First-principles data

Calculations on the reaction Ru(tmm)(CO)3 → Ru(tmm)(CO)2* + CO* (Ru(tmm)(CO)3 = tricarbonyl(trimethylenemethane)ruthenium) at a full inhibitor layer of benzotriazole (bound by benzotriazole → C6H4N3* + ½ H2; 4.7 per nm²), less one molecule per cell, on Cu(111) (clean surface) (1.48 nm² surface unit cell, gas-phase pressure of 10 Pa) with transition-state theory on rev-vdW-DF2//r2SCAN+rVV10 (remark: not checked against measurements; the inhibitors move aside, over an unknown barrier; with estimated vibrations) yield a decadic logarithm of the rate coefficient in s⁻¹ for reaction out of the adsorbed state at 250 °C of -10.0.
Calculations on the reaction HfCp2Me2 → Hf(C5H5)2Me* + Me* (HfCp2Me2 = bis(cyclopentadienyl)dimethylhafnium) at a full inhibitor layer of butanethiol (bound by BuSH → C4H9S* + ½ H2; 6.1 per nm²) on bare W(110) (1.48 nm² cell, gas at 10 Pa) with transition-state theory on optB88-vdW//r2SCAN+rVV10 (remark: not checked against measurements; a surface atom is drawn up, over an unknown barrier; from a constrained structure, not a true saddle; with estimated vibrations) yield a decadic logarithm of the rate coefficient in s⁻¹ for reaction out of the adsorbed state at 250 °C of -68.7.
With transition-state theory on rev-vdW-DF2//r2SCAN+rVV10, we obtain for the reaction [C4H9S]* + AlH3(NMe3) → H* + [C4H9S]AlH2(NMe3) (AlH3(NMe3) = trihydrido(trimethylamine)aluminium) at a full inhibitor layer of butanethiol (bound by BuSH → C4H9S* + ½ H2; 5.7 per nm²) on bare Ru(0001) (1.57 nm² cell, gas at 10 Pa) (remark: not checked against measurements; from a constrained structure, not a true saddle; other bonds change too; the top may be a constrained point on the way into the layer; with estimated vibrations) a decadic logarithm of the rate coefficient in s⁻¹ for reaction out of the adsorbed state at 250 °C of -12.6.
With transition-state theory on HSE06-D3(BJ)//r2SCAN+rVV10, we obtain for the reaction MoO2Cl2 → MoO2Cl* + Cl* on aminated (001) facet of monoclinic HfO<sub>2</sub> with bridge sites occupied by NH<sub>2</sub> at 3.8 groups/nm² and OH at 3.8 groups/nm² (1.06 nm² surface unit cell, gas-phase pressure of 10 Pa) (remark: r2SCAN+rVV10 missed its lab check on sticking probabilities; a lower path may exist; the slab has a lower form) a decadic logarithm of the rate coefficient in s⁻¹ for reaction out of the adsorbed state at 250 °C of 5.2.
With transition-state theory on rev-vdW-DF2//r2SCAN+rVV10, we obtain for the reaction Ir(MeCp)(chd) → Ir(MeCp)* + chd (Ir(MeCp)(chd) = (1,3-cyclohexadiene)(methylcyclopentadienyl)iridium) on amorphous Si3N4 with 4.3 NH2 and 4.3 NH per nm² (1.16 nm² cell, gas at 10 Pa) (remark: this method missed its lab check on sticking probabilities; a higher saddle may lie on the way; a lower path may exist; its edge-sharing tetrahedra may be unusually reactive; one patch of a glass that a learned potential made; the saddle covers only part of the step; the slab has a lower form; with estimated vibrations) a decadic logarithm of the rate coefficient in s⁻¹ for reaction out of the adsorbed state at 250 °C of -16.1.
Calculations on the reaction Y(MeCp)3 → Y(MeCp)2* + MeCp* (Y(MeCp)3 = tris(methylcyclopentadienyl)yttrium) at a full inhibitor layer of aniline (bound by aniline → C6H6N* + ½ H2; 4.5 per nm²), less one molecule per cell, on clean TiN(100) (1.78 nm² surface unit cell, gas-phase pressure of 10 Pa) with transition-state theory on optB88-vdW//r2SCAN+rVV10 (remark: not checked against measurements; a surface atom is drawn up, over an unknown barrier; from a constrained structure, not a true saddle; with estimated vibrations) yield a decadic logarithm of the rate coefficient in s⁻¹ for reaction out of the adsorbed state at 250 °C of -56.3.
Calculations on the reaction O-[C3H9Si]* + AlH3(NMe3) → O-AlH2(NMe3)* + [C3H9Si]H (AlH3(NMe3) = trihydrido(trimethylamine)aluminium) at a full inhibitor layer of (dimethylamino)trimethylsilane (bound by SiMe3(NMe2) + H* → SiC3H9* + C2H7N; 2.8 per nm²), less one molecule per cell, on a-SiO<sub>2</sub> with a surface OH coverage of 4.1 per nm² (1.45 nm² surface unit cell, gas-phase pressure of 10 Pa) with transition-state theory on rev-vdW-DF2//r2SCAN+rVV10 (remark: not checked against measurements; from a constrained structure, not a true saddle; one patch of a glass that a learned potential made; the slab has a lower form; with estimated vibrations) yield a decadic logarithm of the rate coefficient in s⁻¹ for reaction out of the adsorbed state at 250 °C of 1.0.
With transition-state theory on rev-vdW-DF2//r2SCAN+rVV10, we obtain for the reaction Ru(chd)(CO)2* + H2 → Ru(chd)(CO)(H2)* + CO on hydroxylated monoclinic ZrO2(-111), with 4.5 bridging OH per nm², carrying the product of Ru(chd)(CO)3 → Ru(chd)(CO)2* + CO (1.33 nm² cell, gas at 10 Pa) (remark: not checked against measurements) a decadic logarithm of the rate coefficient in s⁻¹ for reaction out of the adsorbed state at 250 °C of -1.3.
With transition-state theory on HSE06-D3(BJ)//r2SCAN+rVV10, we obtain for the reaction [C6H6N]* + HfCl4 → Cl* + [C6H6N]HfCl3 at a full inhibitor layer of aniline (bound by aniline → C6H6N* + H*; 2.7 per nm²), less one molecule per cell, on amorphous Al<sub>2</sub>O<sub>3</sub> with no terminating surface groups (1.11 nm² surface unit cell, gas-phase pressure of 10 Pa) (remark: not checked against measurements; from a constrained structure, not a true saddle; one patch of a glass that a learned potential made; the products lie above the transition state; with estimated vibrations) a decadic logarithm of the rate coefficient in s⁻¹ for reaction out of the adsorbed state at 250 °C of -3.6.
With transition-state theory on optB88-vdW//r2SCAN+rVV10, we obtain for the reaction Si-H* + MoOCl4 → Si-MoOCl3* + HCl on NH<sub>2</sub>- and H-passivated Si(100)-(2×1) with one of each on every dimer and the NH<sub>2</sub> groups lined up on a single side of the row (1.18 nm² surface unit cell, gas-phase pressure of 10 Pa) (remark: r2SCAN+rVV10 missed its lab check on sticking probabilities; an electron probably moves on adsorption; with estimated vibrations) a decadic logarithm of the rate coefficient in s⁻¹ for reaction out of the adsorbed state at 250 °C of 2.2.
With transition-state theory on rev-vdW-DF2//r2SCAN+rVV10, we obtain for the reaction SiMe3(NMe2) → SiMe3* + NMe2* (SiMe3(NMe2) = (dimethylamino)trimethylsilane) on bare β-Mo2N(001) (1.44 nm² surface unit cell, gas-phase pressure of 10 Pa) (remark: this method missed its lab check on sticking probabilities; its electronic state is in doubt; r2SCAN+rVV10's magnetism here may be an artefact; the path was followed in a higher electronic state; the slab has a lower form; with estimated vibrations) a decadic logarithm of the rate coefficient in s⁻¹ for reaction out of the adsorbed state at 250 °C of 3.7.
With transition-state theory on optB88-vdW//r2SCAN+rVV10, we obtain for the reaction Ge-H* + Si3H8 → Ge-SiH2(SiH3)* + SiH4 on H-terminated Si<sub>0.5</sub>Ge<sub>0.5</sub>(100)-(2×1) (one H per dimer atom) (1.22 nm² surface unit cell, gas-phase pressure of 10 Pa) (remark: r2SCAN+rVV10 missed its lab check on sticking probabilities; one random arrangement of the alloy; with estimated vibrations) a decadic logarithm of the rate coefficient in s⁻¹ for reaction out of the adsorbed state at 250 °C of -5.4.